the aqueous equilibrium [TaO(OH)3(H2O)2] + C4H6O4 ⇌ [TaO(C4H5O4)(OH)2(H2O)2] + H2O (ligand, in any protonation state: succinate) was studied in DLPNO-CCSD(T)/CBS//B3LYP-D4 plus ωB97M-V/SMD solvation with no outer waters (remark: not checked against measurements, and ωB97M-V/SMD's mean absolute error on binding constants is 8.1 log units), where its log10 of the equilibrium constant at 25 °C equals 3.0. Within rev-vdW-DF2, CCHCH2CCCHCHC* → CCH2CHC* + CCHCHC* on Rh(211) (remark: not checked against measurements) is found to have a reaction energy (each species adsorbed separately) of -0.07 eV. Within DFT-LDA, Hf0.5Zr0.5O2:Sb (Pca2₁, 18.8% cation-site substitution, 4.69% of O sites vacant for charge balance) (stress-free, one Hf13Zr13Sb6O61 SQS, homogeneous ferroelectric reversal, oxygen shifting across the cation planes via the Pbcm phase) (remark: not checked against measurements) is found to have a switching barrier of 157.4 meV per formula unit, an energy of the reversed state relative to the start, with the dopants left in place of 51.5 meV per formula unit and a spontaneous polarization (half the charge switched along c) of 72.4 μC/cm². Ru2Si (space group Pnma) (off-stoichiometric, +0.2 at.% Si) was studied in RPBE + transition-state theory with r2SCAN vibrations (remark: the same calculation in r2SCAN missed its lab check on diffusion in compounds; a lower path may exist), where its Arrhenius activation energy at 300 °C of the net-transport (not tracer) diffusivity of Ru (along c) equals 2.16 eV, its log10 of the net-transport (not tracer) diffusivity of Ru in cm²/s at 100 °C (along c) equals -33.8, its log10 of the net-transport (not tracer) diffusivity of Ru in cm²/s at 300 °C (along c) equals -23.5 and its log10 of the net-transport (not tracer) diffusivity of Ru in cm²/s at 400 °C (along c) equals -20.7. The reaction O-H* + Hf(MeCp)2Me(OMe) → O-Hf(MeCp)2(OMe)* + CH4 (Hf(MeCp)2Me(OMe) = methoxo(methyl)bis(methylcyclopentadienyl)hafnium) at a full inhibitor layer of (dimethylamino)trimethylsilane (bound by SiMe3(NMe2) + H* → SiC3H9* + C2H7N; 2.5 per nm²), less one molecule per cell, on a-HfO2 (6.7 OH/nm²) (slab cell with a surface area of 1.19 nm²) was studied in optB88-vdW//r2SCAN+rVV10 (remark: not checked against measurements; a spectator ligand has slipped on or left its metal; an unconfirmed saddle; one patch of a glass that a learned potential made), where its transition-state energy (relative to the separated reactants) equals 0.14 eV, its activation barrier (from the adsorbed state) equals 1.56 eV and its shift of the transition-state energy by the inhibitor (inhibited less uninhibited surface, each at its best site) equals 0.79 eV. Within CCSD(T)//ωB97X-D3(BJ), the S⁻ + MoO⁺ ion-pair channel of gas-phase MoOS under electron impact (remark: not checked against measurements; some of this molecule's thresholds have a large triples correction; a ground state's spin is unsure) is found to have a thermochemical threshold energy at 0 K of 10.20 eV. Zn on the Si site at the Σ11 (113)[1-10] symmetric tilt grain boundary of fluorite-structured CoSi2 (solute coverage 1.07 atoms/nm²) was studied in LAK + Landauer transport (remark: the same calculation in r2SCAN missed its lab check on pure metals' clean boundaries; may not be converged), where its specific resistance added to the clean boundary's equals -0.47 fΩ m², its specific resistance equals 1.60 fΩ m², its mean electron reflection probability equals 55.9 % and its Landauer conductance per area equals 0.3503 ×10¹⁵ S/m². Within PBEsol on r2SCAN geometries, a primary O recoil in MgO (space group Fm-3m) (PKA coordinated by 6 Mg, 184-atom supercell, 0 K, recoil direction [0.59 -0.85 -1], 46° from the direction to a bonded neighbor, impact parameter 0.8 Å with the Mg atom 3.5 Å ahead, single trajectory, PKA energy 35.7 eV) (remark: not checked against measurements) is found to have a potential energy over the perfect crystal's (at the trajectory's highest frame) of 25.89 eV. Within LDA on r2SCAN+rVV10 geometries, a free-standing (-111) film of 5 cation layers cut from monoclinic (P21/c) Hf0.5Zr0.5O2 (Hf and Zr in alternate planes, with 4 × (O replaced by NH) on each face per 44 Å² cell) (remark: not checked against measurements; sensitive to the arrangement of H) is found to have a magnitude of the difference between its faces' vacuum levels of 0.39 eV. Within HSE, an O vacancy with added H near the interface of amorphous HfO2 on amorphous InGaZn4O7 (1.8 Å into the amorphous HfO2 from interface 1) (remark: one site in one model) is found to have a net spin moment (charge state +2) of 1 μB, a length of the H atom's shortest bond, to Hf (charge state +2) of 2.254 Å, an intrinsic atomic orbital (IAO) charge of the H atom (charge state +2) of -0.01 e and a largest Hirshfeld spin of one atom, on H (charge state +2) of 0.43 μB. A Ga atom (bonded to 4 O; 3.18 Å from the defect) at an O vacancy holding one H (charge -1; as H on metal; the missing O was bonded to 2 Ga and 2 Zn; nearest metals Zn at 1.3 Å, Zn at 1.6 Å, Ga at 2.3 Å, In at 2.8 Å and Ga at 3.2 Å) in a-InGaZnO4 obtained at a quenching rate of 3 K ps⁻¹ was studied in LAK on r2SCAN geometries (remark: such values missed their lab check; a learned potential made the glass; it may ionize in a larger cell; metals trap two of the electrons, and in HSE06 such forms are almost never as stable as charge +1), where its quadrupole coupling C_Q of ⁷¹Ga equals 21.0 MHz. Within GGA-PBEsol, wurtzite-structure Al0.75Sc0.25N with 8.33% of its cation sites occupied by B ((0001) thin film, in-plane biaxial strain +3%, one Al32Sc12B4N48 quasirandom supercell, homogeneous ferroelectric switching along the path through the planar h-BN-like configuration) (remark: the same calculation in r2SCAN+rVV10 missed its lab check; real films switch at far lower fields) is found to have an intrinsic coercive field from the path's steepest slope (forward) of 11.9 MV/cm and an intrinsic coercive field from the path's steepest slope (backward) of 14.1 MV/cm. Within HSE, HfO2:La (Pca2₁, 18.8% cation-site substitution, 4.69% of O sites vacant for charge balance) (σ = 0, single SQS configuration, Hf26La6O61) (remark: not checked against measurements; the polar phase is strongly distorted) is found to have a mean optical permittivity of 4.30. the asymmetric 33.3° tilt grain boundary about [111], (-1 7 -6)/(-2 3 -1) in fcc Cu was studied in LAK + Landauer transport (remark: the same calculation in r2SCAN missed its lab check), where its specific resistance equals 0.265 fΩ m², its mean electron reflection probability (incident from the (-1 7 -6) grain) equals 24.1 %, its mean electron reflection probability (incident from the (-2 3 -1) grain) equals 22.8 % and its Landauer conductance per area equals 0.8844 ×10¹⁵ S/m². Within r2SCAN + Boltzmann transport with electron-phonon scattering, NaCl-type YAs (remark: this method missed its lab check on Hall coefficients for a constant mean free path; the functionals disagree on the Hall coefficient's sign) is found to have an ordinary weak-field Hall coefficient at 295 K (negative if electron-like) of -12.7 ×10⁻¹⁰ m³/C and a phonon-limited Hall mobility at 295 K of 33 cm²/(V s). The etch step (*Si)(*SiH)2SiH + HF(g) + H2O(g) → (*SiH)2SiHF + *SiH + H2O(g) (HF breaking the Si-Si back bond, with H2O as the proton's relay) on H-Si(110) surface with each top Si atom singly terminated (1.25 nm² slab model) was studied in r2SCAN+rVV10, where its length of the new Si-F bond in the product equals 1.62 Å and its length of the new Si-H bond in the product equals 1.49 Å. Within r2SCAN+rVV10, SiMe3(OH) adsorbed on bare Mo(110) (coverage 0.89 per nm², intact) is found to have a net Bader charge on the adsorbate of -0.05 e and a work function change on adsorption of -1.02 eV. Within harmonic transition-state theory on r2SCAN+rVV10//rev-vdW-DF2, I transfer to the surface, SiIOC(CH3)(CHC(CH3)(O))* → SiOC(CH3)(CHC(CH3)(O))* + I*, on Ni/Si-terminated NiSi(111) (remark: the same calculation in rev-vdW-DF2 missed its lab check on barriers) is found to have a log10 of the forward rate constant in s⁻¹ (200 °C) of 7.8, a log10 of the forward rate constant in s⁻¹ (300 °C) of 8.6 and a log10 of the forward rate constant in s⁻¹ (400 °C) of 9.3. Within r2SCAN ΔSCF, an O atom (of a hydroxyl; neighbours Zn at 1.91 Å (which has 5 O), In at 2.10 Å (5 O); H at 0.981 Å; 0.98 Å from the defect) at interstitial H (charge -1; as a hydroxyl; nearest metals Zn at 2.4 Å, In at 2.7 Å, Ga at 2.7 Å, Zn at 2.7 Å and In at 2.8 Å) in amorphous multicomponent oxide with In, Ga and Zn cations in a mole ratio of 1:3:2 (remark: a learned potential made the glass; metals trap two of the electrons, and in HSE06 such forms are almost never as stable as charge +1; includes a lasting rearrangement of the glass; without the cell's charged background, about 0.2 eV higher per unit of positive charge) is found to have a core-level O 1s binding-energy shift (relative to its element's mean in the defect-free film) of 0.09 eV. Within harmonic transition-state theory on optB88-vdW//rev-vdW-DF2, the dissociation of adsorbed ScCl2 to adsorbed ScCl and Cl on Sc/Si-terminated ScSi(010) (unit cell with c < a < b) (remark: the same calculation in rev-vdW-DF2 missed its lab check on barriers; the program warned about an electronic state; no saddle was found on the path) is found to have a log10 of the forward rate constant in s⁻¹ (200 °C) of 3.4, a log10 of the forward rate constant in s⁻¹ (300 °C) of 5.2, a log10 of the forward rate constant in s⁻¹ (400 °C) of 6.4 and a log10 of the backward rate constant in s⁻¹ (300 °C, per site at unit coverages) of 12.1. LuB2C (space group Pbam) (r2SCAN structure, axes c < a < b) was studied in r2SCAN with spin–orbit coupling + Boltzmann transport with a constant mean free path (remark: the same calculation in r2SCAN missed its lab check; so anisotropic that a polycrystal's value can lie far from the mean), where its ordinary weak-field Hall coefficient at 295 K (negative if electron-like) (field along a) equals -1.11 ×10⁻¹⁰ m³/C, its ordinary weak-field Hall coefficient at 295 K (negative if electron-like) (field along b) equals -0.043 ×10⁻¹⁰ m³/C, its ordinary weak-field Hall coefficient at 295 K (negative if electron-like) (field along c) equals 1.19 ×10⁻¹⁰ m³/C and its ordinary weak-field Hall coefficient at 295 K (negative if electron-like) (averaged over directions) equals 0.012 ×10⁻¹⁰ m³/C. The Zr_{Dy} defect in Dy2O3 (space group Ia-3) (lattice site of multiplicity 8 and Wyckoff letter a, bonded to 6 O, bond lengths averaging 2.28 Å) was studied in HSE (remark: less sure for a partly filled d or f shell; a lower state may be missing; a charge may not be stable; the host's gap may be too narrow; this method missed its lab check), where its transition level above valence band (0/-1) equals 5.40 eV and its transition level below conduction band (0/-1) equals 0.07 eV. F adatom on a bare InP(110) slab (surface coverage 0.68 /nm²) was studied in r2SCAN+rVV10, where its shortest bond from adsorbate F to surface In equals 1.98 Å. one manganese atom on an unsupported 1H-WS2 monolayer with a pair of sulfur vacancies stacked directly above one another in the two faces (landing site, 79 atoms in the sheet supercell) was studied in HSE06+rVV10 on r2SCAN+rVV10 geometries, where its highest filled level relative to the vacuum (on the atom's side) equals -5.58 eV and its lowest empty level relative to the vacuum (on the atom's side) equals -3.93 eV.